InAl3P2Sb2 (R3m, no. 160) by HSE06 → volume per atom 26.0 Å3/atom